Carbon substituting for oxygen neighboring zirconium substituting for hafnium in monoclinic hafnium oxide (charge +1, spin 1/2, on the O site with 3 Hf at a mean 2.08 Å, about C1 symmetry, nucleus: O with 2 Hf at 2.04 to 2.13 Å and 1 Zr at 2.10 Å, 2.74 Å from the atom with the most spin) was studied in PBEsol on HSE06 geometries, where its isotropic ¹⁷O hyperfine coupling a equals -4.95 MHz, its axial ¹⁷O hyperfine coupling b (A∥ = a + 2b) equals -4.40 MHz, its quadrupole coupling eQVzz/h of ¹⁷O equals 0.42 MHz and its net spin on the atom (in its Voronoi cell) equals 0.035 electrons.